Calculated properties

hcp Zr(0001) surface, 7.7 Å thick | WC | density of states N(E) averaged over approximately E$_{F}$ ± 0.2 eV: 1.624 states/eV per atom
AuCuSn$_{2}$(10$\bar{1}$0) surface in P$\bar{3}$m1, 11.0 Å thick | PBE+D3 | density of states N(E) averaged over approximately E$_{F}$ ± 0.2 eV: 0.436 states/eV per atom